Simulation summary

At the r²SCAN+rVV10 level, rs-MgO (16-f.u. supercell, 2 Mg replaced with Be) (one quasi-random cell, stress-free) (remark: not checked against measurements) shows a formation energy from 0.875 MgO (rock salt) + 0.125 BeO (wurtzite) of 184.1 meV per formula unit.